First-principles data

interstitial oxygen near the interface between amorphous La$_2$O$_3$ and the underlying amorphous SiO$_2$, distance to interface 1 = 1.8 Å, in a-La$_2$O$_3$, CN(La) = 4 at q = +2, CN(La) = 4 at q = -2 by hybrid DFT (HSE06) (remark: one site in one model; a metastable level; the defect moves or rebonds away from this site; not converged with the cell's size; this method missed its lab check; includes rebonding) → energy of the vertical +1 → 0 charge transition level measured from the valence band edge of amorphous La$_2$O$_3$ 2.91 eV, structural relaxation energy after vertical charging, q = +1 to q = 0 2.09 eV, ΔQ between the relaxed geometries of charge states +1 and 0 12.6 amu^½ Å
oxygen vacancy near the a-La$_2$O$_3$/a-HfO$_2$ interface, site with 1 Hf and 2 La neighbors in amorphous La$_2$O$_3$, 1.5 Å away from interface 2 by hybrid DFT (HSE06) (remark: one site in one model; the glass itself may hold the carrier; a lower structure may be missing; this method missed its lab check; includes rebonding) → energy of the vertical +1 → +2 charge transition level measured from the valence band edge of amorphous La$_2$O$_3$ 2.35 eV, structural relaxation energy after vertical charging, q = +1 to q = +2 1.43 eV, ΔQ between the relaxed geometries of charge states +2 and +1 8.9 amu^½ Å